DFT results

reduced-density amorphous InGaZnO<sub>4</sub> (ρ = 4.75 g cm⁻³), O atom (bonded to 3 In at 2.01 to 2.11 Å), defect-free quenched configuration #6; r2SCAN meta-GGA (remark: such values missed their lab check; a learned potential made the glass); C_Q (e²qQ/h) of ¹⁷O 4.96 MHz; asymmetry parameter of the nuclear quadrupole interaction 0.41